DD-RSH-CAM predicts that Rb vacancy in RbLiHfS3 [Cmcm] (remark: further charges may be stable) has an acceptor ionization energy (0/-1) of 0.39 eV and a (0/-1) thermodynamic transition level below the conduction band edge of 2.74 eV.